| Compound | Space group | Case | Method | Remark | Result |
|---|---|---|---|---|---|
| SnO2 | P3_121 | biaxial ε∥ = +0.5%, (10-10) plane | PBE0 | doubtful: it includes the strain energy of another functional's geometry | energy relative to the unstrained cell 0.514 meV/atom |
| ordered Sn0.4375Ge0.1875Si0.375 | Pm | under biaxial strain of +3% in the (010) plane, other dimensions fixed | PET-MAD-S 1.6 (machine-learned potential) | - | energy relative to the unstrained cell 19.24 meV/atom; mean in-plane stress, positive in tension 3.585 GPa |